An In atom (bonded to 5 O; to 6 O without the defect; 2.69 Å from the defect) at interstitial H (charge -1; as H on metal; nearest metals In at 1.7 Å, In at 2.7 Å, In at 2.9 Å, In at 3.3 Å and In at 3.4 Å) in amorphous In-Ga oxide (In:Ga = 2:1) was studied in LAK on r²SCAN geometries (remark: such values missed their lab check, which had only other elements; a learned potential made the glass; usually not the lowest form at this charge; includes a lasting rearrangement of the glass), where its C_Q (e²qQ/h) of ¹¹⁵In equals -193 MHz.

the gas-phase protolysis MoF5 + N2H4 → Mo(NH2NH)F4 + HF was studied in ωB97M-V//ωB97X-D3(BJ) (remark: this method missed its lab check on activation energies; the saddle lies below the separated products), where its ΔH‡(298 K) relative to separated reactants on the doublet surface equals -43.1 kJ mol⁻¹.

A Zn atom (neighbours O at 1.93, 1.94, 1.98 and 2.43 Å; nearest metal Zn at 2.92 Å; 3.85 Å from the defect) at an O vacancy (charge +2; the missing O was bonded to 3 In and 1 Zn; nearest metals Zn at 2.1 Å, In at 2.2 Å, In at 2.4 Å, In at 2.6 Å and In at 3.5 Å) in amorphous mixed oxide of indium, gallium and zinc in the atomic proportions 2:1:3 was studied in r²SCAN ΔSCF (remark: not checked against measurements; a learned potential made the glass; includes a lasting rearrangement of the glass; without the cell's charged background, about 0.2 eV higher per unit of positive charge), where its ΔBE(Zn 2p) relative to the Zn mean in the defect-free film equals 0.37 eV.

H_i–Ga_Si in 4H-SiC (4H polytype, charge -1, spin 1/2, on the quasi-cubic site of Si, about Cs symmetry, nucleus: C with 3 Si at 1.85 to 1.87 Å, 1 Ga at 2.01 Å and 1 H at 2.07 Å, 2.07 Å from the atom with the most spin, mean of 2 alike) was studied in hybrid DFT (HSE06) (remark: this charge is never the stable one), where its isotropic ¹³C hyperfine coupling constant equals 29.3 MHz, its ¹³C anisotropic hyperfine parameter b (A∥ = a + 2b) equals 4.76 MHz, its spin-up minus spin-down electron count in the atom's Voronoi cell equals 0.045 electrons, its integrated s spin density inside the atomic PAW sphere equals 0.005 electrons and its PAW-sphere p spin population of the atom equals 0.022 electrons.

Within RPBE on r²SCAN+rVV10 geometries, a polar Pca2_1 ZrO2(001) slab between the (110) faces of two tungsten electrodes shorted together (8 cation planes thick, bcc W strained to fit the film, abrupt single-domain model, polarization counted from cubic fluorite, with 1 O removed for each outermost cation at its top interface, polarized toward the top interface) (remark: the same calculation in HSE06 missed its lab check) is found to have a Φ_n (P pointing away from the interface) of 1.21 eV, a Φ_n (P pointing toward the interface) of 0.42 eV, a hole barrier height for polarization directed away from the interface of 2.75 eV and a hole SBH at the interface on the head side of the polarization vector of 3.54 eV.

the aqueous equilibrium [Ru(C3H2O4)(H2O)4] + H2O ⇌ [Ru(C3H2O4)(OH)(H2O)4]⁻ + H⁺ (ligand, in any protonation state: malonate) was studied in DLPNO-CCSD(T)/CBS//B3LYP-D4 plus ωB97M-V/SMD solvation with no outer waters and a literature proton hydration energy (remark: the same calculation in ωB97M-V/SMD missed its lab check; the method's mean absolute error on like measurements is 4.4 log units), where its dissociation constant (pKa, 25 °C) equals 18.8.

the SiH3N(CH3)2 adsorbate on the silicon-terminated (10-12) face of TaSi2 already covered by 11.8 additional silicon atoms per square nanometer (in-plane cell area 1.53 nm²) was studied in rev-vdW-DF2 (remark: this method missed its lab check on clean surfaces), where its E_ads (negative if bound) equals -1.08 eV.

Within RPBE//r²SCAN+rVV10, the reaction Cu* + 2 Cl* + CH3SH(g) → Cu vacancy + CuCl(SCH3)(g) + HCl(g) at a top Cu atom (originally bonded to 4 Cl) on (001) surface of CuCl2 (surface area of 1.67 nm² per cell) (remark: r2SCAN+rVV10 missed its lab check on which materials etch; a lower magnetic state may exist; its electronic state is in doubt) is found to have an overall reaction energy per atom removed of 1.03 eV.

Within harmonic transition-state theory on optB88-vdW//rev-vdW-DF2, SiH2Cl2(ads) → SiHCl2(ads) + H(ads) on WSi2(112) (tetragonal, Si termination, W precoverage 18.5 nm⁻²) (in-plane cell area 1.24 nm²) (remark: the same calculation in rev-vdW-DF2 missed its lab check on clean surfaces' barriers; the surface itself rearranges; an adsorbed state may be short-lived; it may split as it lands; the layer is metastable; only an estimate, as no saddle converged; may be too fast, as any rise to the separated fragments isn't counted; a reactant or product has no intact minimum; further bonds break past the saddle) is found to have a log10 of the forward rate constant in s⁻¹ at 200 °C of 12.4, a log10 of the forward rate constant in s⁻¹ at 300 °C of 12.6 and a log10 of the forward rate constant in s⁻¹ at 400 °C of 12.7.

Si_Zr in m-ZrO2 (charge state -1, C1 symmetry) was studied in HSE06 at r²SCAN's lattice, where its interatomic distance d_Si–O from the defect Si, averaged over 3 adjacent O atoms equals 1.668 Å.

An O atom (bonded to 4 In; 3.96 Å from the defect) at an O vacancy with one H 3.7 Å away (charge -1; as H on metal; the missing O was bonded to 4 In; the metals nearest to the vacant site are Ga at 1.7 Å, In at 1.7 Å, In at 1.8 Å, In at 3.2 Å and Zn at 3.6 Å) in amorphous mixed oxide of indium, gallium and zinc in the atomic proportions 4:1:1 was studied in DFT (r2SCAN) (remark: such values missed their lab check; a learned potential made the glass; it may ionize in a larger cell; metals trap two of the electrons, and in HSE06 such forms are almost never as stable as charge +1), where its ¹⁷O quadrupolar coupling constant C_Q equals 1.81 MHz and its asymmetry parameter η of the electric field gradient tensor equals 0.41.

Ru(dmpd)2 adsorbed on Ru(10-15) precovered with 5.9 NH per nm² (1.69 nm² cell, dmpd: 2,4-dimethylpentadienyl) was studied in RPBE//rev-vdW-DF2 (remark: the same calculation in rev-vdW-DF2 missed its lab check on clean surfaces; the layer rearranges into a higher form than its reference, and a lower one may exist; the search may have missed a lower arrangement of the layer), where its E_ads (negative if bound) equals 1.78 eV.

Within RPBE on rescaled r²SCAN geometries, one nitrogen atom introduced into the amorphous Ru80P20 structure (single cell, lowest-energy site, Ru neighbors at 1.91, 1.91, 1.95 and 1.99 Å, no ZPE) (remark: not checked against measurements; a learned potential made the glass) is found to have a solution energy E_s per dissolved atom at the energetically preferred site, from N2 gas of 0.71 eV.

Within RPBE on r²SCAN geometries, Ta hopping between interstitial positions in TiAlN2 (space group I4_1/amd) (ordered alloy) (remark: not checked against measurements; a lower path may be missing) is found to have a migration energy for three-dimensional diffusion of 3.38 eV and a solution energy at the highest saddle point, relative to bulk Ta of 11.52 eV.

Rh(Me-amd)(CO)2 adsorbed on Rh(111) precovered with 10.2 Si per nm² (1.57 nm² cell, Me-amd: N,N'-dimethylacetamidinate) was studied in optB88-vdW//rev-vdW-DF2 (remark: the same calculation in rev-vdW-DF2 missed its lab check on clean surfaces; the surface itself rearranges; a ligand is bound by another atom than usual; it binds differently on the clean surface), where its shift in adsorption energy vs. the clean surface (positive if weaker) equals 0.04 eV.

Within DFT (r2SCAN), an added Sb atom in Ta2AlC (space group P6_3/mmc) (having replaced one Al by kick-out, that Al pushed off its site) is found to have an atomic magnetic moment of antimony of 0 Bohr magnetons, a V_rel of 16.9 Å³, a nearest Sb–Ta separation of 2.84 Å and a nearest Sb–Al separation of 3.15 Å.